When Au4As5P (space group Cm, No. 8) is calculated with PET-OMat-S (machine-learned potential), the volume is 22.6 Å^3/atom.